- Ge monovacancy near the interface between GeO2 and Ge(001), site with 4 bonded Ge neighbours, 2.1 Å into Ge from interface 1: hybrid DFT (HSE06) (remark: one site in one model; this method missed its lab check) a_iso (73Ge, atom with the most spin, q = -3) -325.8 MHz